Computed values

Formula, Space group, System, Method, Remark, Result
Mn at the coincidence interface of Ru(0001) with Ti(0001), -, "one solute atom per 1.01 nm², matched at 16:13 surface cells, rotated by 13.9°, Ti strained by 2.2% and 2.2%", GGA-PBEsol, "the same calculation in r2SCAN missed its lab check; an idealized interface, with no sites tried inside the Ti; the conductor would break within itself first", "Rice-Wang embrittlement energy per solute atom, signed negative for embrittlers and positive for cohesion enhancers, solute ending up on the Ru fracture surface -0.11 eV"
reaction MoH2Cp2* → MoHCp2* + H* on Mo(110) precovered with 4.6 NH per nm², -, surface cell area 1.75 nm², optB88-vdW//rev-vdW-DF2, the same calculation in rev-vdW-DF2 missed its lab check on clean surfaces' barriers, ΔETS relative to the clean surface (gas-phase reference for both) 0.59 eV
α-cristobalite SiO2(101) surface with 4.9 single silanol groups per nm², -, "band of the bend of OH bonded to Si (mixed with the Si-O stretch of O bonded to Hf and Si; the lower in wavenumber of 2 such; one mode per cell) at the reacting site after the step Hf-O-H* + SiH(NMe2)3 → Hf-O-SiH(NMe2)2* + HNMe2 (earlier: HfCl4 binds at O-H and loses Cl as HCl, then H2O replaces the grafted group's Cl with OH, releasing HCl (three times)), cell area 1.6 nm²", rev-vdW-DF2, not checked against measurements; the product may have lower forms, IR intensity per cell with the field normal to the surface 190 km/mol
substitutional Cu on the Al site at the Al3Sc(111)/Ti(0001) coincidence interface, -, "0.87 nm² of interface per solute atom, supercell with 1:4 surface cells, rotation angle 0°, in-plane strains in Ti of -1.6% and -1.6%", RPBE, "not checked against measurements; an idealized interface, with no sites tried inside the Ti", "minimum segregation energy over all sites, relative to a substitutional site in bulk Al3Sc (negative if bound) 0.25 eV"
near-interface Mg_Al in an a-Al2O3/a-InGa3Zn2O8 stack, -, "a-InGa3Zn2O8 side, 0.0 Å from interface 1, site with 5 O nearest neighbors", HSE, one site in one model; a metastable level; involves a charge at which the stack's own anions bond to each other; this method missed its lab check, (+1/0) charge transition level above the VBM of amorphous InGa3Zn2O8 1.13 eV; trap level (+1/0) below EC of a-InGa3Zn2O8 1.73 eV; (+1/0) charge transition level above the VBM of amorphous Al2O3 0.87 eV; trap level (+1/0) below EC of a-Al2O3 4.57 eV
an extra Rh atom in amorphous AlN, -, "charge 0, mean over cells", r²SCAN, not checked against measurements; a learned potential made the glass, barrier for 10 Å migration out of its deepest site 3.28 eV
dissociation of adsorbed SiBrN(CH3)2 into adsorbed SiN(CH3)2 and Br on Mo/Si-terminated tetragonal MoSi2(110), -, -, optB88-vdW//rev-vdW-DF2, not checked against measurements, reaction energy with each species adsorbed separately -0.18 eV
hexagonal La2O3, P-3m1, "Hf on La's site next to interstitial O, charge 0, spin 1/2, about Cs symmetry, nucleus: La with 7 O at 2.37 to 2.72 Å, 2.42 Å from the atom with the most spin", DD-PBE0 on HSE06 geometries, this charge is never the stable one; the isotropic part lacks core polarization, isotropic part of the ¹³⁹La hyperfine tensor 62.5 MHz; anisotropic HF constant b of ¹³⁹La (defined by A∥ = a + 2b) 21.4 MHz
the reaction Ru(cymene)(tmm)* → Ru(cymene)* + tmm* on Ru(0001) precovered with 1.9 tmm per nm², -, "1.59 nm² cell, cymene: p-cymene, tmm: trimethylenemethane", optB88-vdW//rev-vdW-DF2, "the same calculation in rev-vdW-DF2 missed its lab check on clean surfaces' barriers; the clean surface's value is doubtful; only an estimate, as no saddle converged; it binds differently on the clean surface", ΔETS relative to the clean surface (gas-phase reference for both) 1.00 eV
a shorted capacitor of polar (Pca21) HfO2 (001) between W(110) electrodes, -, "8 cation planes thick, bcc W strained to fit the film, abrupt single-domain model, polarization counted from cubic fluorite, with 1/2 N added for each outermost cation at its top interface, polarized away from the top interface, planes counted from the interface that the polarization points away from", r2SCAN+rVV10, not checked against measurements, PDOS of cation plane 1 at the Fermi level 0.069 per eV per cation; PDOS of cation plane 2 at the Fermi level 0.0039 per eV per cation; PDOS of cation plane 3 at the Fermi level 0.00016 per eV per cation; PDOS of cation plane 4 at the Fermi level 1.5e-05 per eV per cation; PDOS of cation plane 5 at the Fermi level 5.2e-05 per eV per cation; PDOS of cation plane 6 at the Fermi level 0.00065 per eV per cation
BP (F-43m) with Te on 6.25% of the P sites (2.7×10²¹ cm⁻³), -, "periodic array of neutral dopants, at the undoped r2SCAN lattice, no spin-orbit coupling", r²SCAN, the same calculation in HSE06 missed its lab check, "theoretical bandgap shift upon doping, measured between the host-like band edges -0.085 eV"
GaN(0001)–Al2O3 interface structure, -, Al atom (bonded to 1 H at 1.61 Å and 4 O at 1.83 to 1.99 Å; bonded to the added H; 4.7 Å into the amorphous Al2O3 from the interface at the Ga face (0001) of GaN) at interstitial H (charge -1; 4.2 Å into the amorphous Al2O3 from the interface at the Ga face (0001) of GaN) in a stack, PBEsol ΔSCF on HSE06 geometries, atoms' shifts narrowly missed their lab check; one small model of the interface; the glass has partly ordered; the frozen core made Al's shifts 12% off in test molecules, "Al 2p binding energy shift with respect to the same atom without the defect -1.35 eV; Al 2p core-level shift in the initial-state approximation, with respect to the same atom in the absence of the defect -1.14 eV; core-hole screening contribution to the Al 2p shift with respect to the same atom in the absence of the defect -0.21 eV"
Si-Si cleavage by HF2⁻(aq) in SiGe modeled as the SiF3-Si(SiH3)(GeH3)2 cluster, -, "microsolvated by 3 extra waters, 1 mol/L etchant, associative route", PBE0-D3(BJ)/SMD//B3LYP-D4, this method missed its lab check, "Gibbs free energy of TS4 relative to the separated reactants (Si-O formation, H transfer) at 25 °C 28.1 kJ mol⁻¹; G(INT4) − G(separated reactants), bond broken, new group on the center, 25 °C 20.4 kJ mol⁻¹; ΔG‡ of TS5 measured from the separated reactants (2 H transfers, 25 °C) 31.9 kJ mol⁻¹; G_rel of the product complex (25 °C, reference: infinitely separated reactants) -108.2 kJ mol⁻¹"
SiC (carborundum), #186, "N_i at the 90° Si-core Shockley partial in the basal plane, 4H polytype, Burgers vector 1/3⟨1-100⟩, line along ⟨11-20⟩, glide plane (0001), core structure: glide set, with the single-period reconstruction, one defect per 12.3 Å of line", r²SCAN, not checked against measurements, "charge transition level ε(+1/0) at the dislocation core, relative to the bulk VBM 1.02 eV; charge transition level ε(0/-1) at the dislocation core, relative to the bulk VBM 1.55 eV; charge transition level ε(+3/+1) in the bulk, relative to the VBM 0.36 eV; charge transition level ε(+1/0) in the bulk, relative to the VBM 0.58 eV; charge transition level ε(0/-1) in the bulk, relative to the VBM 1.67 eV"
gaseous MoCl3(NEtMe), -, name: trichloro(ethylmethylamido)molybdenum, G0W0@ωB97X-D3(BJ)//ωB97X-D3(BJ), not checked against measurements, "EB of occupied level 13 (numbered from the HOMO, degenerate levels grouped) 13.2 eV; EB of occupied level 14 (numbered from the HOMO, degenerate levels grouped) 13.7 eV; EB of occupied level 15 (numbered from the HOMO, degenerate levels grouped) 13.8 eV; EB of occupied level 16 (numbered from the HOMO, degenerate levels grouped) 14.8 eV; EB of occupied level 17 (numbered from the HOMO, degenerate levels grouped) 15.5 eV; EB of occupied level 18 (numbered from the HOMO, degenerate levels grouped) 16.3 eV"
"(100) face of germanium in the 2×1 reconstruction, with each dimer passivated by one OH and one H and OH confined to one side of the row", -, "etch step (*Ge)2(*GeH)Ge(OH) + H2O(g) + H2O(g) → (*Ge)(*GeH)Ge(OH)2 + *GeH + H2O(g) (H2O breaking the Ge-Ge back bond, with a second H2O as the proton's relay), at the Ge initially bonded to O at 1.80 Å and to Ge at 2.44, 2.45 and 2.52 Å, breaking its 2.45 Å bond, 1.28 nm² cell", transition-state theory on HSE06-D3(BJ)//r2SCAN+rVV10, r2SCAN+rVV10 missed its lab check on barriers, log₁₀ of the surface reaction rate constant k (s⁻¹) from the adsorbed state at 25 °C -22.7; log₁₀ of the surface reaction rate constant k (s⁻¹) from the adsorbed state at 250 °C -8.0; log₁₀ of the surface reaction rate constant k (s⁻¹) from the adsorbed state at 600 °C -0.2
h-boron nitride, #194, "O_N–O_N pair, at the measured lattice, charge +1, spin 1/2, about Cs symmetry, nucleus: N with 3 B at 1.42 to 1.46 Å, 2.89 Å from the atom with the most spin, mean of 2 alike", HSE, -, ¹⁴N isotropic hyperfine coupling constant 0.29 MHz; ¹⁴N anisotropic hyperfine constant b (A∥ = a + 2b) -0.13 MHz; CQ(¹⁴N) 0.32 MHz; electric field gradient asymmetry parameter 0.84; Voronoi atomic spin population ρ 0.003 electrons; Np↑ − Np↓ in the atom's PAW sphere 0.001 electrons
monoclinic HfO2, P21/c, "Sn on Hf's site next to Y on Hf's site, in its lowest form at each charge", r²SCAN, not checked against measurements, relaxation volume ΔV_rel of the 0 charge state 9.1 Å3
pristine Co(0001), -, "O atom (bonded to H, and to 3 Co of the surface) of intact adsorbed OH, at a coverage of 1.19/nm²", r2SCAN ΔSCF on r2SCAN+rVV10 geometries, not checked against measurements, "work-function-corrected O 1s binding energy shift vs. O with 2 bonded H neighbours in H2O vapour (Φ of the adsorbate-free surface added) -3.28 eV; O 1s binding-energy shift excluding final-state relaxation, with the pre-adsorption surface work function added (reference: O bonded to 2 H in gas-phase H2O) 1.67 eV; final-state (FS) term of the O 1s CLS (ref. O bound to 2 H in H2O gas, adsorbate-free surface WF added) -4.95 eV"
Hf0.5Zr0.5O2 in the tetragonal P42/nmc structure with Al replacing 6.25% of the cations and Cl replacing 3.12% of the anions, -, "fully relaxed, single Hf15Zr15Al2O62Cl2 SQS", HSE06 on r2SCAN+rVV10 geometries, not checked against measurements, theoretical band gap (counting any defect levels) 5.7 eV
reaction Al(CH3CH(CH2)CH3)2(acac)* → Al(CH3CH(CH2)CH3)(acac)* + CH3CH(CH2)CH3* on Al-terminated NiAl(100), -, acac: acetylacetonate, RPBE//rev-vdW-DF2, this method puts whole depositions too far uphill, reaction energy with each species adsorbed separately -0.80 eV
V_O–H complex near the a-HfO2/a-InGaZn4O7 interface, -, 0.6 Å into the a-InGaZn4O7 from interface 1, HSE, one site in one model; the defect moves or rebonds away from this site; a lower state of another sort isn't counted; a lower structure may be missing; the passivant doesn't stay bonded at the defect; includes a wider rearrangement of the stack; its depth differs with its charge; not checked against measurements, "binding energy Eb referenced to an isolated H atom, positive for a bound state, with the defect charge unchanged at +2 1.09 eV"
amorphous gallium-zinc oxide (5:1 Ga:Zn), -, "Zn atom (bonded to 5 O at 1.95 to 2.11 Å), defect-free, melt-quenched sample 8", r2SCAN with semicore states, "such values missed their lab check; a learned potential made the glass; the sign means little, as η is near 1", QCC C_Q for Zn-67 12.7 MHz
near-interface Si-O bond in nitrided SiO2 on Si(001), -, "0.9 Å into the amorphous SiO2 from interface 1, total charge 0, reaction: among the atoms of Si-O + HF, a step that breaks F-H and forms Si-F and O-H", RPBE, one path at one site in one model; a more direct path may be much lower; not checked against measurements, ETS − EIS 1.81 eV; reverse barrier 0.55 eV